First-principles data

the reaction Mo(Cp)* + O* → Mo(cyclo[CCHCHCHCH])* + OH* on Mo(110) / RPBE//rev-vdW-DF2 (remark: this method puts whole depositions too far uphill) / ΔE_rxn (species adsorbed separately): 0.84 eV
4H-SiC(000-1), with one F on each top C atom, etch step F2(g) → F (near the surface, with no covalent bond to it) + F (on its neighbour Si), with the surface's C-Si parted (the first reaction of F2 near the C-Si back bond of (*Si)3CF), 0.98 nm² surface cell / HSE06-D3(BJ)//r2SCAN+rVV10 (remark: not checked against measurements; its electronic state is in doubt; on the hexagonally stacked one of this polytype's two terraces) / reaction energy ΔEr from the isolated reactants to the product: 0.31 eV
formation of CH* and O* from HCO* on the Mo/N-terminated β-Mo2N(001) slab / RPBE//rev-vdW-DF2 (remark: not checked against measurements) / ΔE_rxn (species adsorbed separately): -0.96 eV
dissociation of adsorbed cyclo[C(CCHO)CCHCHCH] into cyclo[C(CCH)CCHCHCH]* and O* on Rh(211) / RPBE//rev-vdW-DF2 (remark: not checked against measurements) / ΔE_rxn (species adsorbed separately): -0.27 eV
bare tungsten(110), reaction Mo(NtBu)2(NMe2)2 → Mo(NtBu)(NMe2)2* + NtBu* (Mo(NtBu)2(NMe2)2 = bis(tert-butylimido)bis(dimethylamido)molybdenum) at a full inhibitor layer of trimethoxy(propyl)silane (bound by Si(nPr)(OMe)3 → SiC5H13O2* + CH2O* + ½ H2; 2.0 per nm²), less one molecule per cell,, 1.48 nm² supercell / r2SCAN+rVV10 (remark: not checked against measurements; the reference layer relaxed to a lower form) / adsorbed-product state energy with respect to the isolated reactants: -1.56 eV
a-SiO2 (4.1 OH/nm²), reaction [C2H3O2]* + Hf(MeCp)2Me2 → Me* + [C2H3O2]Hf(MeCp)2Me (Hf(MeCp)2Me2 = dimethylbis(methylcyclopentadienyl)hafnium) at a full inhibitor layer of acetic acid (bound by AcOH + OH* → C2H3O2* + H2O; 3.4 per nm²), 1.45 nm² supercell / rev-vdW-DF2//r2SCAN+rVV10 (remark: not checked against measurements; one patch of a glass that a learned potential made; the separated products may be too high; the slab has a lower form) / overall energy change of reaction from isolated reactants to isolated products: -0.44 eV
the reaction RuF5* + AlH2* → RuF4* + AlH2F* on Al-terminated RuAl(100) / r2SCAN+rVV10//rev-vdW-DF2 (remark: this method puts whole depositions too far uphill) / ΔE_rxn (species adsorbed separately): -2.38 eV
reaction Ir(hfac)(CO)2* → Ir(hfac)(CO)* + CO* on Ir(211), hfac: hexafluoroacetylacetonate / rev-vdW-DF2 (remark: this method puts whole depositions too far uphill) / ΔE_rxn (species adsorbed separately): -0.77 eV
the reaction Co(Me-amd)* + O* → Co(CH3NC(CH3)NCH2)* + OH* on Co(0001), Me-amd: N,N'-dimethylacetamidinate / RPBE//rev-vdW-DF2 (remark: this method puts whole depositions too far uphill) / ΔE_rxn (species adsorbed separately): -0.17 eV
elementary step CCHCC* + * → CHCC* + C* on Ru(0001) / optB88-vdW//rev-vdW-DF2 (remark: not checked against measurements) / ΔE_rxn (species adsorbed separately): -0.09 eV
TiI4* -> TiI3* + I* on γ-TiAl(110) with Al termination / r2SCAN+rVV10//rev-vdW-DF2 (remark: this method puts whole depositions too far uphill; the energy of spin polarization is rev-vdW-DF2's; an adsorbed state has a lower form, perhaps behind a barrier; the slab's lower magnetic state isn't used) / ΔE_rxn (species adsorbed separately): -1.61 eV
surface reaction CHNHCHC_ads → CCHNHC_ads + H_ads on single-crystal Ni(111) / rev-vdW-DF2 (remark: not checked against measurements) / ΔE_rxn (species adsorbed separately): -0.32 eV
otherwise H-covered Si(001)-2×1, reaction SiHCl(g) → SiHCl* (addition to dangling bonds; the Si atom bridges the two sites) at the two atoms of one dimer (bare Si and bare Si), 2.36 nm² cell / HSE06-D3(BJ)//r2SCAN+rVV10 with a ωB97M-V cluster correction (remark: not checked against measurements) / overall reaction energy, from the separated reactants to the product: -3.02 eV
elementary step Al(C2H5)Cl* → Al(C2H5)* + Cl* at the Al/Rh-terminated (110) surface of RhAl / r2SCAN+rVV10//rev-vdW-DF2 (remark: this method puts whole depositions too far uphill) / ΔE_rxn (species adsorbed separately): -0.12 eV
a-Al2O3 (7.2 OH/nm²), reaction [C3H7O]* + MoCl5 → Cl* + [C3H7O]MoCl4 at a full inhibitor layer of isopropanol (bound by iPrOH + OH* → C3H7O* + H2O; 3.6 per nm²), less one molecule per cell,, 1.11 nm² supercell / rev-vdW-DF2//r2SCAN+rVV10 (remark: not checked against measurements; one patch of a glass that a learned potential made; the slab has a lower form) / adsorbed-product state energy with respect to the isolated reactants: -1.31 eV / overall energy change of reaction from isolated reactants to isolated products: -0.55 eV
a-Si3N4 with 4.3 F/nm² and 4.3 NH/nm², reaction SiMe3(NMe2) → SiMe3* + NMe2* (opening one of the surface's Si-N bonds; SiMe3(NMe2) = (dimethylamino)trimethylsilane), 1.16 nm² supercell / r2SCAN+rVV10 (remark: not checked against measurements; its edge-sharing tetrahedra may be unusually reactive; one patch of a glass that a learned potential made; the slab has a lower form) / adsorbed-product state energy with respect to the isolated reactants: -0.77 eV
elementary step AlH3Cl* → AlH3* + Cl* at the Al/Ni-terminated (110) surface of NiAl / r2SCAN+rVV10//rev-vdW-DF2 (remark: this method puts whole depositions too far uphill) / ΔE_rxn (species adsorbed separately): 0.63 eV
the reaction CH3C(CH3)NCCHN* → CH3C(CH2)NCCHN* + H* on Al/Co-terminated CoAl(110) / r2SCAN+rVV10//rev-vdW-DF2 (remark: not checked against measurements; the energy of spin polarization is rev-vdW-DF2's; the slab's lower magnetic state isn't used) / ΔE_rxn (species adsorbed separately): -0.38 eV
conversion of Al(CH3CH(CH2)CH3)3* and ScI3* into Al(CH3CH(CH2)CH3)3I* and ScI2* on aluminum/scandium-terminated Al3Sc(111) / RPBE//rev-vdW-DF2 (remark: this method puts whole depositions too far uphill; an adsorbate has partly split) / ΔE_rxn (species adsorbed separately): 0.76 eV
the reaction SiI3CH2CHCH2* → SiI2CH2CHCH2* + I* on Ni/Si-terminated NiSi(111) / optB88-vdW//rev-vdW-DF2 (remark: not checked against measurements) / ΔE_rxn (species adsorbed separately): -1.64 eV
reaction SiClI* → SiI* + Cl* on Si-terminated ZrSi2(021) (axes c < a < b) / r2SCAN+rVV10//rev-vdW-DF2 (remark: not checked against measurements) / ΔE_rxn (species adsorbed separately): -0.94 eV
dissociation of adsorbed CH2CHCH2 into adsorbed CH2CCH2 and an adsorbed H atom on Ni-terminated δ-Ni2Si(100) (axes b < a < c) / optB88-vdW//rev-vdW-DF2 (remark: not checked against measurements) / ΔE_rxn (species adsorbed separately): 0.85 eV
SiBrI_ad → SiI_ad + Br_ad on TiSi2(021) (C49 phase, Si termination, axes b > c > a) / r2SCAN+rVV10//rev-vdW-DF2 (remark: not checked against measurements) / ΔE_rxn (species adsorbed separately): -0.98 eV
bare wurtzite ZnO(10-10), etch step *Zn + *OH + HF(g) → *Zn-F + H2O(g) (HF turning OH into H2O; once the site has reacted with 1 HF), 1.34 nm² cell / rev-vdW-DF2//r2SCAN+rVV10 (remark: not checked against measurements) / relative energy of the separated products (separated reactants = 0): -0.08 eV